Computed values

[r²SCAN] cubic MgCdIn4S8 (space group F-43m, no. 216), at the lattice parameters of MgCdIn4Se8 (remark: doubtful): hole conductivity effective mass (directional harmonic mean) = 1.285 m₀
[GGA-PBE] rhombohedral MoSTe (space group R3m, no. 160), at 1 gigapascals (remark: doubtful: the gap is so narrow that the bands may be inverted): hole conductivity effective mass (directional harmonic mean) = 0.808 m₀
[LDA] hexagonal InBN2 (space group P-62m, no. 189) (remark: doubtful): hole conductivity effective mass (directional harmonic mean) = 0.675 m₀
[GGA-PBEsol] tetragonal KSrZrNbO6 (space group P4/nmm, no. 129), (001) in-plane biaxial strain of +2.25% (remark: doubtful): hole conductivity effective mass (directional harmonic mean) = 1.627 m₀
[GGA-PBE] tetragonal ordered Hf0.25Zr0.75O2 (space group I-42m, no. 121), uniaxial strain ε = +0.5% along [001] (remark: doubtful): hole conductivity effective mass (directional harmonic mean) = 1.299 m₀
[GGA-PBE] rhombohedral Li2TaNbO6 (space group R3, no. 146): hole conductivity effective mass (directional harmonic mean) = 2.135 m₀
[PBE+D3(BJ)] monoclinic NbS2Cl2 (space group C2/m, no. 12), uniaxial strain ε = -1.6% along [100] (remark: doubtful): hole conductivity effective mass (directional harmonic mean) = 2.222 m₀
[GLLB-SC] monoclinic Cd3ZnS3Se (space group Pm, no. 6), +2.25% axial strain along [010] at fixed cross-section: hole conductivity effective mass (directional harmonic mean) = 0.384 m₀